Computed values

| formula | symmetry | method | frequency of the highest optical mode at q = 0 neglecting LO–TO splitting [cm⁻¹] | fraction of the total IR intensity in the strongest line [%] | I_IR of the most intense line [km/mol per formula unit] | volume-normalized sum of all IR mode intensities [km/mol per Å³] | position of the strongest IR band [cm⁻¹] |
|---|---|---|---|---|---|---|---|
| molysite (iron(III) chloride) | R-3 | r²SCAN+U+rVV10 | 323 | 46 | 447 | 10.46 | 246 |